Calculated properties

| Formula | System | Functional | Remark | Result |
|---|---|---|---|---|
| amorphous Al2O3 with 7.2 OH per nm² | O atom (in CO2; bonded to C, and to Al of the surface) of reacted CO2 (turned into CHO3 (with OH from the slab, on Al)), coverage 0.90 per nm² | r2SCAN on r2SCAN+rVV10 geometries | one small patch, and a learned potential made the glass; the surface is metastable, as it has a lower form; other products may be lower | Bader charge of O (ground state) -1.35 e; Bader charge of O (with the core hole, counting its charge) -0.76 e; adsorbate's gain of Bader electrons with the core hole (which overstates the charge transfer) 0.28 |
| α-quartz silica | v(Si)–F(O), charge state -3 | r2SCAN | - | Bader charge of O (one atom 3.0 Å from the defect's centre, the lower in value of 2 sorts there) -1.62 e; Bader charge of O (one atom 3.0 Å from the defect's centre, the higher in value of 2 sorts there) -1.54 e; Bader charge of Si (one atom 3.6 Å from the defect's centre) 3.17 e; Bader charge of O (one atom 4.2 Å from the defect's centre) -1.62 e; Bader charge of Si (one atom 4.2 Å from the defect's centre) 3.25 e; Bader charge of O (one atom 4.4 Å from the defect's centre) -1.55 e |
| hydroxylated monoclinic HfO2(-111), with 2.3 terminal OH and 2.3 bridging OH per nm² | O atom (bonded to C, and to Hf of the surface; O-C 1.28 Å, O-surface Hf 2.22 Å) of intact adsorbed W(CO)6, coverage 0.76 per nm² | r2SCAN on r2SCAN+rVV10 geometries | a bond of the surface opens | Bader charge of O (ground state) -1.24 e; Bader charge of O (with the core hole, counting its charge) -0.75 e; adsorbate's gain of Bader electrons with the core hole (which overstates the charge transfer) 0.26 |